Simulation summary

| Formula | System | Theory | Remark | Result |
|---|---|---|---|---|
| dissociation of H from adsorbed SiH2OC(CF3)(CHC(CF3)(O)), leaving SiHOC(CF3)(CHC(CF3)(O))* with H* also adsorbed, at Ru(0001) | - | r2SCAN+rVV10//rev-vdW-DF2 | the same calculation in rev-vdW-DF2 missed its lab check | intrinsic activation energy of the surface step, from the adsorbed reactant 0.07 eV |
| SiHCl2* → SiHCl* + Cl* on Rh(111) | - | r2SCAN+rVV10//rev-vdW-DF2 | the same calculation in rev-vdW-DF2 missed its lab check; the slab's lower magnetic state isn't used | intrinsic activation energy of the surface step, from the adsorbed reactant 0.03 eV |
| CHCO* → CHC* + O* on Mo(111) | - | RPBE//rev-vdW-DF2 | - | intrinsic activation energy of the surface step, from the adsorbed reactant 0.72 eV |
| CH3CHC* → CH2CHC* + H* on Ir(111) | - | r2SCAN+rVV10//rev-vdW-DF2 | the same calculation in rev-vdW-DF2 missed its lab check | intrinsic activation energy of the surface step, from the adsorbed reactant 0.74 eV |
| H atom transfer from adsorbed SiHI to the Si-terminated TaSi2(10-12) surface, leaving SiI* | - | rev-vdW-DF2 | this method missed its lab check | intrinsic activation energy of the surface step, from the adsorbed reactant 0.02 eV |
| the reaction Ru(Me-amd)(CO)2* → Ru(Me-amd)(CO)* + CO* on Al-terminated RuAl(100) | Me-amd: N,N'-dimethylacetamidinate | rev-vdW-DF2 | this method missed its lab check; the saddle has no imaginary mode on a rigid slab; the barrier may be too low, as DFT didn't follow the whole path | intrinsic activation energy of the surface step, from the adsorbed reactant 1.51 eV |
| dissociation of adsorbed C2H6 into adsorbed C2H5 and an adsorbed H atom on Ni-terminated δ-Ni2Si(100) (axes b < a < c) | - | optB88-vdW//rev-vdW-DF2 | the same calculation in rev-vdW-DF2 missed its lab check | intrinsic activation energy of the surface step, from the adsorbed reactant 0.88 eV; apparent activation energy relative to the gas-phase reactant 0.47 eV |
| I atom transfer from adsorbed AlH(CH3)I to the Al-terminated Al3Ti(110) surface, leaving AlH(CH3)* | - | rev-vdW-DF2 | this method missed its lab check | intrinsic activation energy of the surface step, from the adsorbed reactant 0.07 eV; apparent activation energy relative to the gas-phase reactant -1.86 eV |
| SiCl3I_ad → SiCl3_ad + I_ad on TiSi2(021) (C49 phase, Si termination, axes b > c > a) | - | r2SCAN+rVV10//rev-vdW-DF2 | the same calculation in rev-vdW-DF2 missed its lab check | intrinsic activation energy of the surface step, from the adsorbed reactant 0.25 eV; apparent activation energy relative to the gas-phase reactant -0.19 eV |
| the reaction CHNH* → CH* + NH* on Al-terminated θ-CuAl2(001) | - | rev-vdW-DF2 | this method missed its lab check | intrinsic activation energy of the surface step, from the adsorbed reactant 1.00 eV |
| the reaction SiCl2OH* → SiCl2* + OH* on Si-terminated hexagonal MoSi2(10-11) | - | rev-vdW-DF2 | this method missed its lab check | intrinsic activation energy of the surface step, from the adsorbed reactant 0.17 eV |
| reaction cyclo[CCHCHCHCHCH]* → CHCHCHCHCHC* on Ru/Si-terminated CsCl-type RuSi(110) | - | rev-vdW-DF2 | this method missed its lab check | intrinsic activation energy of the surface step, from the adsorbed reactant 1.51 eV |